Calculated properties

Calculations on WMoSeTe3 [Pmn21] with r2SCAN+rVV10 yield a formation energy of -0.3 eV/atom.
Calculations on Ag substituting for Pd in K2PdF3Cl [Amm2] (1 in 4) with DFT-HSE06 yield a theoretical widest gap near the Fermi level of 2.202 eV, a theoretical gap between filled and empty levels of 2.202 eV, a net spin moment of the cell of 1 μB and a largest spin moment on one atom of 0.537 μB.
With DFT-HSE06, we obtain for CuI2O6 [P21] a theoretical gap between filled and empty levels of 3.485 eV and a largest spin moment on one atom of 0.766 μB.
With DFT-HSE06, we obtain for CoS4V2 [C2/m] a density of states within about 0.4 eV of the Fermi level of 0.332 states/eV per atom.
With DFT-PBEsol, we obtain for a neutral vacant gadolinium site (5-fold site) in Cl3Gd2 [C2/m] (30-atom host supercell) a net spin moment of the cell of 80 μB and a largest spin moment on one atom of 7.032 μB.
Calculations on a hafnium dopant on a bismuth site (site 2 of 2) in BiO4Ta [P-1] (1 of 4 replaced) with RS-DDH yield a theoretical gap between filled and empty levels of 0.000 eV, a net spin moment of the cell of 1 μB and a largest spin moment on one atom of 0.325 μB.
With DFT-HSE06, we obtain for a tungsten dopant on a titanium site in GaTi2 [I4/mmm] (1 of 18 replaced) a density of states within about 0.4 eV of the Fermi level of 0.476 states/eV per atom.
With DFT-HSE06, we obtain for Hf substituting for Ti (3-fold site) in Ti3C2Si [P63/mmc] (1 in 24) a density of states within about 0.4 eV of the Fermi level of 0.254 states/eV per atom.
With DFT-HSE06, we obtain for Pd4PtRuSc8Zn2 [C2/m] a volume of 18 Å³/atom.
With DFT-PBEsol, we obtain for Sr2ZnNBi [P21/m] a volume of 25 Å³/atom.
With DFT-PBEsol, we obtain for Ba substituting for La (14-fold site) in LaRhSn2 [C2/m] (1 in 8) a density of states within about 0.4 eV of the Fermi level of 0.530 states/eV per atom.
Calculations on the neutral boron interstitial in Au2IrZn5 [C2/m] (32-atom simulation cell, with respect to the elemental phases) with MACE-MPA-0 (machine-learned potential) yield a formation energy of 1.1 eV.
Calculations on ordered Cd0.8Hg0.2O (001) [I4/m] (t_film = 9.4 Å) with r2SCAN+rVV10 yield a theoretical band gap of 0.0 eV.
With OFR2, we obtain for Co2Sn3 (0001) [P6_3/mmc] (t_film = 18.9 Å) a density of states within about 0.2 eV of the Fermi level of 0.720 states/eV per atom.
With MACE-MPA-0 (machine-learned potential), we obtain for Ba2Se4Si [P2_1/m] a volume of 32 Å³/atom.
With DFT-PBEsol, we obtain for a copper dopant on a palladium site (site 4 of 4) in Pd3Ta [P2_1/m] (1 of 24 replaced) a density of states within about 0.4 eV of the Fermi level of 0.438 states/eV per atom.
With HISS, we obtain for C4Ti2WZr [C2/m] a theoretical band gap of 0.0 eV.
With DFT-PBEsol, we obtain for a neutral vacant gallium site (site 2 of 3) in AgGa8Mg2 [P4/mmm] (33-atom host supercell) a density of states within about 0.4 eV of the Fermi level of 0.370 states/eV per atom.
With DFT-PBEsol, we obtain for CoFe7 [Pmmm] a density of states within about 0.4 eV of the Fermi level of 0.866 states/eV per atom, a spin polarisation near the Fermi level of 23.68 % and a largest spin moment on one atom of 2.525 μB.
With DFT-r2SCAN, we obtain for a (001)-cut slab of Tm (roughly 8 Å in thickness, outermost Tm sites occupied by Y) (remark: doubtful) a net magnetic moment of 0.3 μB/atom.
Calculations on a (001)-cut slab of MgPdY (thickness t ≈ 13 Å (ordered-cell indices), Lu substitution at the outermost Y sites) with SOGGA yield a density of states within about 0.2 eV of the Fermi level of 0.732 states/eV per atom.
Calculations on Cu substituting for In in In2S3 [R-3c] (1 in 12) with DFT (LDA) (remark: doubtful: it includes the strain energy of another functional's geometry) yield a substitution energy of 2.5 eV.
With DFT-r2SCAN, we obtain for a gallium dopant on an aluminum site (site 4 of 4) in Ag2Al9Ti [P4/mmm] (with 5.56% gallium) a lattice constant a of 3.964 Å, a lattice constant c of 12.39 Å, a mean distance from the doped site to its 12 nearest neighbours of 2.868 Å and a change in volume per atom of 0.162 %.
With HSE12s, we obtain for Mo4TaW4 (100) [I4/mmm] (t_film = 14.2 Å) (remark: doubtful: it includes the strain energy of another functional's geometry) a surface energy of 4.2 J/m2.
With vdW-DF, we obtain for AsCuMg (10-10) [P6_3mc] (t_film = 10.6 Å) (remark: doubtful: it includes the strain energy of another functional's geometry) a surface energy of 0.9 J/m2.
With DFT-r2SCAN, we obtain for the (11-20) surface of Sc4GaC2Bi [P-6m2] (8.4 Å film) a surface energy of 1.3 J/m2.
Calculations on a neutral vacant zirconium site (site 1 of 2) in ScSe8Zr4 [R-3m] (26-atom host supercell) with GFN1-xTB (tight binding) (remark: doubtful: it relaxed to a cell whose proportions differ from the given one's by over 8%) yield a density of states within about 0.4 eV of the Fermi level of 2.079 states/eV per atom.
With DFT-PBEsol, we obtain for a bismuth dopant on a germanium site (4-fold site) in Ge3MgRh4Sr2 [C222] (1 of 9 replaced) a density of states within about 0.4 eV of the Fermi level of 0.441 states/eV per atom.
With DFT (LDA), we obtain for a neutral silver antisite on the zinc site (site 3 of 3) in AgCa2Ge3Zn4 [P-4m2] (30-atom host supercell) a density of states within about 0.4 eV of the Fermi level of 0.283 states/eV per atom.
Calculations on an iridium dopant on a bismuth site in Bi2O9Si3 [P6_3/m] (1 of 4 replaced) with DFT-r2SCAN yield a substitution energy of 4.6 eV.
Calculations on Hf6Zn7 (10-11) [R-3m] (t_film = 8.8 Å) with vdW-DF3-opt2 yield a work function of 4.0 eV.
With optB88-vdW, we obtain for a neutral vacant tin site in Pd5SiSn [P4/mmm] (28-atom simulation cell, with respect to the elemental phases) (remark: doubtful: it includes the strain energy of another functional's geometry) a formation energy of 2.5 eV.